With r2SCAN meta-GGA, we obtain for orthorhombic Ga6CuNi5 in Cmmm, #65 a perceptual lightness L* of 76, a CIE 1976 a* coordinate of -6, a b* value of 4 and a colour coordinate C* (CIELAB) of 7.

With r2SCAN meta-GGA, we obtain for monoclinic Cu2BiBa2S5 in C2/m, #12 a perceptual lightness L* of 53, a CIE 1976 a* coordinate of -2, a b* value of -9 and a colour coordinate C* (CIELAB) of 9.

Calculations on trigonal Bi2YBa3O9 in P-3m1, #164 with r2SCAN meta-GGA yield a perceptual lightness L* of 46, a CIE 1976 a* coordinate of -4, a b* value of -6 and a colour coordinate C* (CIELAB) of 7.

Calculations on monoclinic Bi2Au5Sb2 in C2/m, #12 with r2SCAN+rVV10 yield a perceptual lightness L* of 87, a CIE 1976 a* coordinate of 0.00, a b* value of 4 and a colour coordinate C* (CIELAB) of 4.

Calculations on rhombohedral Pt9Y2Ca in R-3m, #166 with r2SCAN meta-GGA yield a perceptual lightness L* of 82, a CIE 1976 a* coordinate of 0.00, a b* value of 5 and a colour coordinate C* (CIELAB) of 5.

Calculations on monoclinic Zn2Ag3 in C2/m, #12 with r2SCAN meta-GGA yield a perceptual lightness L* of 89, a CIE 1976 a* coordinate of 6, a b* value of 8 and a colour coordinate C* (CIELAB) of 10.

With r2SCAN meta-GGA, we obtain for MoRh6In in P4/mmm a perceptual lightness L* of 88, a CIE 1976 a* coordinate of -3, a b* value of 2 and a colour coordinate C* (CIELAB) of 3.

With r2SCAN meta-GGA, we obtain for orthorhombic Rh3Mo2V in Cmmm, #65 a perceptual lightness L* of 85, a CIE 1976 a* coordinate of 1, a b* value of 0.00 and a colour coordinate C* (CIELAB) of 1.

With r2SCAN meta-GGA, we obtain for BaRh6SiSb3 in P-6m2 a perceptual lightness L* of 78, a CIE 1976 a* coordinate of -1, a b* value of 0.00 and a colour coordinate C* (CIELAB) of 1.

With r2SCAN+rVV10, we obtain for BaAu2AsSe4 in I222 a perceptual lightness L* of 63, a CIE 1976 a* coordinate of -1, a b* value of 6 and a colour coordinate C* (CIELAB) of 6.

Calculations on V2GeC in P63/mmc with r2SCAN meta-GGA yield a perceptual lightness L* of 76, a CIE 1976 a* coordinate of 5, a b* value of 6 and a colour coordinate C* (CIELAB) of 8.

Calculations on tetragonal Ni4Ca2Ge3Sb in P-4m2, #115 with r2SCAN meta-GGA yield a perceptual lightness L* of 76, a CIE 1976 a* coordinate of 0.00, a b* value of 15 and a colour coordinate C* (CIELAB) of 15.

With r2SCAN meta-GGA, we obtain for hexagonal GaRuU in P-62m, #189 a perceptual lightness L* of 79, a CIE 1976 a* coordinate of 0.00, a b* value of 1 and a colour coordinate C* (CIELAB) of 1.

With r2SCAN meta-GGA, we obtain for tetragonal Pt6FeMn in P4/mmm, #123 a perceptual lightness L* of 85, a CIE 1976 a* coordinate of 0.00, a b* value of 4 and a colour coordinate C* (CIELAB) of 4.

With r2SCAN meta-GGA, we obtain for tetragonal Al2FeB2 in P4/mbm, #127 a perceptual lightness L* of 71, a CIE 1976 a* coordinate of 4, a b* value of -4 and a colour coordinate C* (CIELAB) of 5.

With r2SCAN meta-GGA, we obtain for tetragonal Co2HoSi2 in I4/mmm, #139 a perceptual lightness L* of 72, a CIE 1976 a* coordinate of 6, a b* value of 3 and a colour coordinate C* (CIELAB) of 6.

Calculations on hexagonal AuScGe in P6_3mc, #186 with r2SCAN meta-GGA yield a perceptual lightness L* of 78, a CIE 1976 a* coordinate of -1, a b* value of -3 and a colour coordinate C* (CIELAB) of 3.

Calculations on tetragonal Au2NiMg in P4/mmm, #123 with r2SCAN meta-GGA yield a perceptual lightness L* of 82, a CIE 1976 a* coordinate of -2, a b* value of 1 and a colour coordinate C* (CIELAB) of 2.

Calculations on tetragonal Mg2ScGe in P4/mmm, #123 with r2SCAN meta-GGA yield a perceptual lightness L* of 77, a CIE 1976 a* coordinate of -2, a b* value of -4 and a colour coordinate C* (CIELAB) of 5.

With r2SCAN meta-GGA, we obtain for Ba2Ag4Sn5 in Immm a perceptual lightness L* of 82, a CIE 1976 a* coordinate of 1, a b* value of 2 and a colour coordinate C* (CIELAB) of 2.

Calculations on monoclinic Ga9Rh2 in Pc, #7 with r2SCAN meta-GGA yield a perceptual lightness L* of 83, a CIE 1976 a* coordinate of 0.00, a b* value of -1 and a colour coordinate C* (CIELAB) of 1.

Calculations on Ti3Rh2Zn3 in P-62m with r2SCAN meta-GGA yield a perceptual lightness L* of 80, a CIE 1976 a* coordinate of 4, a b* value of 5 and a colour coordinate C* (CIELAB) of 6.

With r2SCAN meta-GGA, we obtain for monoclinic In4Au5Pd2 in P2/m, #10 a perceptual lightness L* of 89, a CIE 1976 a* coordinate of 0.00, a b* value of 8 and a colour coordinate C* (CIELAB) of 8.

With r2SCAN meta-GGA, we obtain for ScNb2C2 in C2/c a perceptual lightness L* of 73, a CIE 1976 a* coordinate of 1, a b* value of 4 and a colour coordinate C* (CIELAB) of 5.

With r2SCAN meta-GGA, we obtain for tetragonal PtNb2Ta3 in P4/mmm, #123 a perceptual lightness L* of 83, a CIE 1976 a* coordinate of 0.00, a b* value of 8 and a colour coordinate C* (CIELAB) of 9.

Calculations on TiV2Fe3 in P4/mmm with r2SCAN meta-GGA yield a perceptual lightness L* of 75, a CIE 1976 a* coordinate of 2, a b* value of -2 and a colour coordinate C* (CIELAB) of 3.

Calculations on rhombohedral AgPt8Sr3 in R3m, #160 with r2SCAN meta-GGA yield a perceptual lightness L* of 81, a CIE 1976 a* coordinate of 1, a b* value of 7 and a colour coordinate C* (CIELAB) of 7.

Calculations on trigonal Al3PtNi2 in P-3m1, #164 with r2SCAN meta-GGA yield a perceptual lightness L* of 67, a CIE 1976 a* coordinate of 1, a b* value of -12 and a colour coordinate C* (CIELAB) of 12.

Calculations on orthorhombic Sn5In6Mg in Cmmm, #65 with r2SCAN meta-GGA yield a perceptual lightness L* of 95, a CIE 1976 a* coordinate of 0.00, a b* value of 0.00 and a colour coordinate C* (CIELAB) of 0.00.

With r2SCAN meta-GGA, we obtain for tetragonal AlZn2Pd in P4/mmm, #123 a perceptual lightness L* of 85, a CIE 1976 a* coordinate of -1, a b* value of 6 and a colour coordinate C* (CIELAB) of 6.

With r2SCAN meta-GGA, we obtain for monoclinic Pt2Pd2Nb in C2/m, #12 a perceptual lightness L* of 82, a CIE 1976 a* coordinate of 1, a b* value of -3 and a colour coordinate C* (CIELAB) of 3.

Calculations on hexagonal GaInCa in P6_3mc, #186 with r2SCAN meta-GGA yield a perceptual lightness L* of 87, a CIE 1976 a* coordinate of -2, a b* value of 4 and a colour coordinate C* (CIELAB) of 5.